First-principles data

GGA-PBEsol run on sigma-5 (310)[001] symmetric tilt grain boundary in fcc Cu with Mo impurity, one solute per 0.81 nm² of boundary area (remark: the same calculation in r2SCAN missed its lab check) finished: impurity segregation energy from substitutional solution in bulk copper, energetically most favourable site (negative if bound) = -0.78 eV